| Crystal | Symmetry | Case | Functional | Remark | Result |
|---|---|---|---|---|---|
| SnBr2 | P63/m | (10-10) surface, 14.3 Å film | DFT-PBEsol | - | surface energy 0.1 J m⁻² |
| CuAg$_{3}$ | R$\bar{3}$m, #166 | - | DFT-PBEsol | - | elastic stiffness c13 91.01 GPa; elastic stiffness c33 201.1 GPa; elastic stiffness c44 34.61 GPa; Poisson's ratio (Hill) 0.366; polycrystalline P-wave velocity 4.125 km s⁻¹; aggregate shear-wave velocity V$_{S}$ 1.897 km s⁻¹ |
| Ge5Si | C2 | neutral Si vacancy, 48-atom cell | DFT-HSE06 | - | calculated maximum gap around the Fermi energy 0.380 eV; calculated E$_{LUMO}$ − E$_{HOMO}$ 0.380 eV |
| CuF$_{3}$ | - | oxygen-on-fluorine substitution in a sheet, 1/24 substitution | DFT-PBEsol | doubtful | ionization energy 9.1 eV |
| φ-In$_{2}$Ag | - | bismuth-on-silver substitution, 1/8 substitution | PET-OMat-S (machine-learned potential) | - | ΔE$_{sub}$ 0.5 eV |
| NiRb$_{2}$S$_{2}$ | Immm, #71 | arsenic-on-sulfur substitution, 25% As substitution | SCAN | - | total spin magnetic moment of the cell 1 μB; largest on-site spin moment 0.408 μB |
| Ru$_{5}$WSi$_{4}$ | P4/mmm, #123 | - | DFT-r2SCAN | - | a 2.882 Å; lattice constant c 15.40 Å |
| Ga$_{2}$AgAu$_{4}$La | R$\bar{3}$m, #166 | (11$\bar{2}$0) facet, t$_{film}$ = 6.7 Å | HSEsol | doubtful: it includes the strain energy of another functional's geometry | surface energy 1.0 J m⁻² |
| Al$_{5}$Co$_{4}$V | P4/mmm, #123 | (110) facet, t$_{film}$ = 7.9 Å | DFT-PBEsol | - | work function φ 4.8 eV |
| Pd$_{3}$Ti$_{5}$ | P4/mmm, #123 | neutral palladium on the titanium site (site 3 of 3), 32 atoms/cell | r²SCAN+SOC | - | D(E) averaged from about 0.4 eV below to about 0.4 eV above E$_{F}$ 0.991 states/eV per atom |
| Sb$_{4}$Se$_{3}$Te$_{3}$ | - | ultrathin sheet | DFT-r2SCAN | doubtful | electron affinity (EA) 4.6 eV |
| NiCo$_{3}$ | Pm$\bar{3}$m, #221 | - | DFT-PBEsol | - | cell volume per atom 10 Å³/atom |